Computed values

When an added Ir atom in a-SiCN:H (H content 21 at.%) (net charge +1, Fermi energy at midgap, cell average over ground-state sites) is calculated with r2SCAN+rVV10 on r2SCAN geometries (remark: not checked against measurements; the glass is a bond-switching model; the guest binds to a flaw of the glass in some cells), the solution energy (against bulk Ir) is -0.06 eV and the solution energy (against a free Ir atom) is -7.63 eV.

When F bound to the Si vacancy in MoSi<sub>2</sub> (space group I4/mmm) (F coordination: 1 Mo + 4 Si, vacancy E<sub>f</sub> included, F ref.: HF with H<sub>2</sub> evolved, Si ref.: pure element) is calculated with PBEsol on rescaled r2SCAN geometries (remark: not checked against measurements; vacancy energies converge slowly with the cell's size in this crystal), the solution energy (without zero-point energy) is 3.67 eV and the solution energy (with zero-point energy from r2SCAN) is 3.61 eV.

We ran RPBE on r2SCAN geometries on Sn on V's site in V2N (space group P-31m) (remark: not checked against measurements) and found that its solution energy (against bulk Sn and bulk V) is 4.22 eV.

When Pd incorporated on the N sublattice (Pd<sub>N</sub>) in TaN (space group P-6m2) (chemical potentials bounded by the elemental phases or spontaneous vacancy formation, competing compounds not considered) is calculated with DFT-r2SCAN (remark: not checked against measurements), the solution energy (Ta-rich, Pd from bulk Pd) is 7.66 eV and the solution energy (N-rich, Pd from bulk Pd) is 10.31 eV.